| Formula | Space group | Functional | Result |
|---|---|---|---|
| Mg1 S1 Se7 Zn7 | Cm, no. 8 | DFT (PBEsol) | VRH shear modulus G 26.83 GPa; Hill-averaged Young's modulus 70.62 GPa; polycrystalline Poisson's ratio ν (Hill average) 0.316 |
| La3 Lu1 S1 Se1 Te2 | Pm, no. 6 | PET-OMAD-S (machine-learned potential) | VRH shear modulus G 21.83 GPa; Hill-averaged Young's modulus 58.74 GPa; highest Γ-point phonon frequency of the simulation cell 265.5 cm^-1; excess enthalpy over a mechanical mixture of P2/m La4Te2SeS and P2/m Lu4Te2SeS 4.582 meV/atom; polycrystalline Poisson's ratio ν (Hill average) 0.346; v_L (polycrystal) 3.596 km s⁻¹ |